At the r2SCAN shifted to the HSE06 gap level, RePO5 in #15 shows a refractive index at 589 nm nearly normal to the ab plane of 2.50, a n (E ∥ b, λ = 589 nm) of 3.54 and an index of refraction at 6° to the a-axis for a wavelength of 589 nm of 4.52.